Q: What does TASK on r²SCAN+rVV10 geometries give for 2H-phase MoTe2 (P63/mmc) with 4.17% Re-for-Mo substitution (dopant concentration 5.4×10²⁰ cm⁻³) (bulk layered crystal, periodic array of neutral dopants, at the undoped r2SCAN+rVV10 lattice, site symmetry mm2, no spin-orbit coupling) (remark: not checked against measurements; another form is close in energy, and other methods may prefer it)?
A: The share of the conduction band edge on Re is 5.8 % and the spin splitting of the conduction band edge (minority minus majority) is 0.024 eV.